DFT results

a free-standing (001) film of 6 cation layers cut from antipolar orthorhombic (Pbca) HfO2 (indexed on a 10.0 × 5.2 × 5.0 Å cell, at +1.5% biaxial strain, bare) was studied in LDA on r2SCAN+rVV10 geometries (remark: not checked against measurements), where its surface energy σ (mean of both faces, relative to the equally strained crystal) equals 2.05 J m-2, its total energy referenced to the zero-strain bulk monoclinic phase (space group P21/c) equals 645.3 meV per cation, its E_bulk(parent crystal, same strain) − E_bulk(monoclinic P21/c, unstrained) equals 72.9 meV per cation and its abs(E_vac(top face) − E_vac(bottom face)) equals 0.00 eV.
Within DFT-r2SCAN, an O atom (bonded to 3 In and 1 Ga at 1.94 to 2.24 Å) in amorphous InGaZnO4 of low density (4.75 g/cm³) (defect-free, quenched sample 5) (remark: such values missed their lab check; a learned potential made the glass; the sign means little, as η is near 1) is found to have a C_Q(¹⁷O) of 2.33 MHz and an asymmetry parameter η of the electric field gradient tensor of 0.90.
Within DFT-r2SCAN, an O atom (bonded to 3 In and 1 Ga; 3.71 Å from the defect) at interstitial H (charge -1; as a hydroxyl; nearest metals Ga at 2.4 Å, Ga at 2.6 Å, Zn at 2.6 Å, In at 2.7 Å and In at 2.8 Å) in amorphous phase of In-Ga-Zn-O with 5:1:3 cation stoichiometry (remark: not checked against measurements; a learned potential made the glass; it may ionize in a larger cell; metals trap two of the electrons, and in HSE06 such forms are almost never as stable as charge +1; includes a lasting rearrangement of the glass; without the cell's charged background, about 0.2 eV higher per unit of positive charge; with the core hole its sign may differ) is found to have an initial-state chemical shift of the O 1s binding energy from its mean in the defect-free film of 0.32 eV and an O 1s BE shift (initial state only, same atom, defective minus pristine) of 0.11 eV.
Within PBEsol ΔSCF on r2SCAN+rVV10 geometries, a surface O atom (bonded to 2 H and Al; donating an H bond to Cl; 0.1 Å below the adsorbate-free surface's top heavy atom) beside reacted SiMeCl3 (split into CH3Cl2Si (on O) and Cl (with no bond to the surface)) on amorphous Al2O3 with 7.2 OH per nm² (coverage 0.90 per nm²) (remark: its lab check passed, but had no case like this; one small patch, and a learned potential made the glass; the surface is metastable, as it has a lower form; other products may be lower) is found to have an O 1s binding energy (referenced to the vacuum level of the adsorbate-free surface, calibrated to one measured line) of 539.30 eV and a ΔEB(O 1s) relative to the substrate line of 3.25 eV.
Reacted AlMe3 (split into C2H6Al (on O and Ru) and CH3 (on Ru)) on Ru(0001) with one hcp-bound O atom per four top-layer Ru atoms (2×2 periodicity) (adsorption density 0.99 nm⁻²) was studied in r2SCAN on r2SCAN+rVV10 geometries (remark: other products may be lower), where its adsorbate-modified work function equals 4.52 eV.
β-Ga2O3 (C2/m) with substitutional H_O at a concentration of 1.6×10²¹ cm⁻³ (2.78% of O sites) (periodic array of neutral dopants, site beside 3 Ga (1 of them tetrahedral), at the undoped r2SCAN lattice, site symmetry m) was studied in DFT-r2SCAN (remark: not checked against measurements; another form is close in energy, and other methods may prefer it), where its spin–orbit coupling (SOC) contribution to the Fermi level position above the conduction band bottom for rigid-band filling of the pure host to the same electron density equals 0.000 eV.
Within DD-r2SCAN, Si-site Pt (Pt(Si)) in quartz (SiO2) (space group P3221) (ground-state structure at each charge state q) (remark: the supercell may bias an open shell's anisotropy; not checked against measurements) is found to have a lowest principal value of the force dipole tensor at defect charge q = 0 (positive when it dilates the crystal) of 0.2 eV, an intermediate eigenvalue of the elastic dipole tensor in charge state 0 (positive for lattice expansion) of 4.1 eV and a P1 in the 0 charge state (elastic dipole principal values ordered P1 ≥ P2 ≥ P3, positive for dilatation of the crystal) of 14.5 eV.
the reaction Ti(N(CH3)2)3(Cp)* → Ti(N(CH3)2)3* + (Cp)* on Al-terminated γ-TiAl(110) was studied in RPBE//rev-vdW-DF2 (remark: this method puts whole depositions too far uphill), where its reaction energy with each species adsorbed separately equals -0.76 eV.
The jump of one solute Cu atom into a neighboring Mo vacancy in cubic Mo (space group Im-3m) (d = 2.73 Å, Δ(x, y, z) = (0.5, 0.5, 0.5) in fractional coordinates) was studied in RPBE (remark: not checked against measurements), where its saddle-point energy relative to the initial state equals 0.49 eV.
Within r2SCAN+rVV10, initially clean Al(100) after adsorption of 9.4 O atoms per nm² (1.27 nm² supercell) (remark: a rebuilt layer, which a real surface needn't reach) is found to have an average Bader charge, before surface modification, on surface Al atoms that receive 3 added O of 0.00 e, an avg. Bader partial charge, surface Al carrying 3 added O, after modification of 2.04 e, an initial mean bond distance to back-bonded Al neighbours, intact bonds, for surface Al that takes up 3 added O of 2.834 Å and a ⟨d(Al–Al)⟩ of the intact back bonds after modification for surface Al bonded to 3 of the added O atoms of 2.985 Å.
Within DFT-PBEsol, adsorbed atomic O on the (111) surface of cubic Rh (space group Fm-3m) (unreconstructed (332) vicinal face with 12.3 Å terraces, close-packed B ledges (triangular microfacets) decorated with one oxygen atom per 8.0 Å, each attached to 1 Rh of the ledge's top edge) is found to have a height relative to the unrelaxed step edge of 1.49 Å, a lateral offset from the unrelaxed step edge toward the lower terrace of 0.85 Å and a minimum O-Rh distance of 1.72 Å.
The reaction MoF6 → MoF5* + F* at a full inhibitor layer of acetic acid (bound by AcOH + NH2* → C2H3O2* + NH3; 4.3 per nm²), less one molecule per cell, on a-Si3N4 with 4.3 NH2/nm² and 4.3 NH/nm² (supercell area 1.16 nm², p_gas = 10 Pa) was studied in transition-state theory on optB88-vdW//r2SCAN+rVV10 (remark: not checked against measurements; its edge-sharing tetrahedra may be unusually reactive; one patch of a glass that a learned potential made; the slab has a lower form; with estimated vibrations), where its Arrhenius activation energy Ea with the adsorbed state as initial state, T = 400 °C equals 0.62 eV, its log10(k/s⁻¹) from the adsorbed state at 400 °C equals 8.1, its log10 of the rate constant of the reverse reaction in s⁻¹ at 400 °C equals 5.4 and its log10(forward TOF / s⁻¹) at 400 °C, without the back reaction equals 0.7.
Within r2SCAN + a Boltzmann size-effect model, φ-AgIn2 (space group I4/mcm) (Fuchs–Sondheimer p = 0, no grain-boundary scattering, averaged over orientations) (remark: not checked against measurements; its bulk resistivity comes from a calculation that missed its lab check) is found to have a 295 K resistivity of a square nanowire, 5 nm × 5 nm cross-section of 31.9 μΩ-cm, a 295 K resistivity of a square nanowire, 10 nm × 10 nm cross-section of 22.2 μΩ-cm, a 295 K resistivity of a square nanowire, 20 nm × 20 nm cross-section of 17.3 μΩ-cm and a 295 K resistivity of a square nanowire, 50 nm × 50 nm cross-section of 14.6 μΩ-cm.
Within DFT-HSE06, Al-site Hf (Hf(Al)) in monoclinic ordered Sc0.125Al0.875N (space group Cm) (atomically ordered alloy, substitution at the 2a Wyckoff site, 4 neighbouring N atoms, average site–N distance 1.91 Å) (remark: a lower state may be missing; this method missed its lab check on levels) is found to have a ZPL for capture of a valence-band hole (initial charge state 0) of 4.71 eV, a relaxation energy E_rel (hole capture, initial charge 0) of 0.92 eV, a mean energy of the phonons coupled to hole capture by a centre of charge 0 of 71 meV, a HR factor S, lower limit (h⁺ capture, charge state 0) of 13.0, a classical hole capture barrier (q = 0) of 3.91 eV and a peak emission energy Eem for hole capture at charge 0 (if radiative) of 3.79 eV.
Within DFT-r2SCAN, an O atom (bonded to 1 In and 2 Ga; 2.61 Å from the defect) at an O vacancy (charge 0; the missing O was bonded to 2 Ga and 1 Zn; nearest metals Ga at 1.4 Å, Ga at 1.4 Å, Zn at 2.1 Å, In at 3.1 Å and Zn at 3.2 Å) in amorphous phase of In-Ga-Zn-O with 1:1:2 cation stoichiometry (remark: not checked against measurements; a learned potential made the glass; with the core hole its sign may differ) is found to have an initial-state chemical shift of the O 1s binding energy from its mean in the defect-free film of 0.40 eV and an O 1s BE shift (initial state only, same atom, defective minus pristine) of 0.48 eV.
SiCl2OH_ads → SiClOH_ads + Cl_ads on silicon-terminated tetragonal MoSi2(112) was studied in rev-vdW-DF2 (remark: the saddle has no imaginary mode on a rigid slab), where its Si-Cl bond length in the transition state (breaking bond) equals 2.63 Å, its transition-state net Bader charge of the adsorbate equals -0.62 e and its ZPVE correction to the forward barrier height equals -0.02 eV.
Within ωB97M-V//ωB97X-D3(BJ), gas-phase bond cleavage in OsH2⁻ yielding OsH + H⁻ (remark: not checked against measurements) is found to have a ΔE of dissociation at 0 K of 3.40 eV.
A free-standing 5.01 nm thick (100) film of Cu (space group Fm-3m) (28 atomic layers, 300 K, current along [011], by projection on atomic spheres) was studied in DFT-r2SCAN, where its fraction of the ballistic conductance carried by layer 13 from the top equals 3.6 % and its fraction of the ballistic conductance carried by layer 14 from the top equals 3.6 %.
Mo-site vanadium in 2H-MoS2 (space group P63/mmc) (each chemical potential set to the energy per atom of the pure element) was studied in r2SCAN+rVV10 with HSE06 band edges (remark: not checked against measurements), where its formation energy with the Fermi level at midgap equals -0.50 eV and its lowest-formation-energy charge state at midgap equals -1 e.
B1-phase AlN with Sc occupying 12.5% of cation sites (no applied stress, one SQS realization with cell contents Al42Sc6N48) was studied in DFT-PBEsol, where its cell parameter a equals 4.110 Å.
Within HSE06-D3//r2SCAN+rVV10, Si2H6 on a Si(100)-(2×1) slab whose dimers each hold one OH and one H, with all OH on the same side of the row (molecular adsorption, coverage 0.85 nm⁻²) (remark: not checked against measurements; at best metastable, as a reacted form is lower in r2SCAN+rVV10) is found to have an Ead (negative values indicate attraction to the surface) of -0.52 eV.
Mg-site Cd (Cd(Mg)) in rock salt MgO (neutral, defect concentration 1 × 10²⁰ cm⁻³) was studied in PBEsol (partly with r2SCAN force constants) + T-matrix and Boltzmann transport (remark: the same calculation in r2SCAN missed its lab check), where its lattice thermal conductivity κL at room temperature in the mass-only approximation for defect scattering equals 44.1 W/mK and its κL (300 K, defect IFC perturbation only) equals 48.6 W/mK.
Within DFT-r2SCAN, cubic Ta (space group Im-3m) ([211] tensile deformation with full transverse and shear relaxation) is found to have a stored elastic energy at 1% elongation of 1.0 meV per atom, a stored elastic energy at 2.5% elongation of 6.2 meV per atom, a stored elastic energy at 5% elongation of 24.5 meV per atom, a stored elastic energy at 7.5% elongation of 52.3 meV per atom, a stored elastic energy at 8.8% elongation of 68.6 meV per atom and a stored elastic energy at 10% elongation of 85.6 meV per atom.
the gas-phase dissociative electron attachment e⁻ + SiCl4(PMe3) → SiCl3(PMe3)⁻ (as loosely held pieces) + Cl was studied in ωB97M-V//ωB97X-D3(BJ) (remark: not checked against measurements), where its thermodynamic threshold energy at 0 K equals 1.54 eV.